Task: estimate the DFT (PBEsol) result for Zr6AlN(11-20) (space group R-3, rhombohedral) (12.6 Å slab).
Answer: work function 3.60 eV